Computed values

According to PBE0-D3(BJ)//ωB97X-D3(BJ), the gas-phase dissociative ionization e⁻ + Ge(NMe2) → Ge⁺ + NMe2 + 2 e⁻ (remark: not checked against measurements) has a thermochemical threshold energy at 0 K of 10.96 eV. According to RPBE at r²SCAN's lattice, As on Ga's site next to Be on Ga's site in zinc-blende GaAs (F-43m) (charge -1, Cs symmetry) has a mean distance from Be to 4 As neighbours (for the defect's Be, 64-site cell, one k-point) of 2.271 Å. At the r²SCAN+rVV10 level, an inhibitor layer of trichloro(propyl)silane (bound by Si(nPr)Cl3 → SiC3H7Cl* + 2 Cl*) on clean ruthenium (0001) surface (lateral cell area 1.57 nm², 0.6 molecules per square nanometre) (remark: the first product reacted further) shows a fraction of the surface covered by the molecules' van der Waals spheres of 0.35, a diameter of the widest opening of 7.1 Å and a mean height of the molecules' top atoms above the surface of 4.3 Å. At the PBEsol on HSE06 geometries level, a platinum-for-gallium substitution in ZnGaInO₄ (P2/m) (Ga and Zn ordered in rows, charge +2, spin 1/2, about C1 symmetry, nucleus: Pt with 5 O at 1.85 to 2.03 Å, part of the defect and with the most spin) (remark: transition-metal guests' couplings missed their lab check; the orbital term is left out, and may be large) shows an axial ¹⁹⁵Pt hyperfine coupling b (A∥ = a + 2b) of -219 MHz.